Computed values

PBEsol ΔSCF on r²SCAN+rVV10 geometries gives a surface Al atom (bonded to 5 O, and to N of the adsorbate; 1.8 Å below the adsorbate-free surface's top heavy atom) beside intact adsorbed HNEt2 on amorphous Al2O3 bearing 7.2 OH groups per square nanometer (at a coverage of 0.90/nm²) (remark: one small patch, and a learned potential made the glass; the surface is metastable, as it has a lower form) a XPS chemical shift of Al 2p3/2 from the substrate component of 0.55 eV.

HSE06 gives C(Si)-C(i) in diamond cubic elemental silicon (charge 0, spin 1, about D2d symmetry, nucleus: Si with 4 Si at 2.35 to 2.36 Å, 7.22 Å from the atom with the most spin, mean of 8 alike) a spin density integrated over the atom's Voronoi cell of 0.007 electrons, a s-projected spin magnetization within the atom's PAW sphere of 0.001 electrons and a p-projected spin magnetization within the atom's PAW sphere of 0.002 electrons.

HSE06 predicts that a Cu(i) center in zinc-blende SiGe (an ordered alloy, charge 0, spin 1/2, about Td symmetry, nucleus: Cu with 4 Si at 2.45 Å and 6 Ge at 2.80 to 2.81 Å, part of the defect and with the most spin) (remark: transition-metal guests' couplings missed their lab check; probably depends on the cell's size) has a smallest-magnitude principal value of the ⁶³Cu hyperfine tensor of 1723 MHz, a principal value of A(⁶³Cu) with the second-largest magnitude of 1723 MHz, a largest-magnitude principal value of the ⁶³Cu hyperfine tensor of 1723 MHz and a core-polarization contribution to the isotropic hyperfine coupling constant of ⁶³Cu of 11.4 MHz.

r²SCAN+rVV10 gives B2H6 over Mo(110) half covered by a (2×1) O adlayer in threefold hollows (coverage 0.89 × 10¹⁴ cm⁻², molecular state) (remark: at best metastable, as a reacted form is lower in r2SCAN+rVV10) a shortest bond from adsorbate H to surface Mo of 2.13 Å and a largest Δd(B-H) on adsorption of 0.037 Å.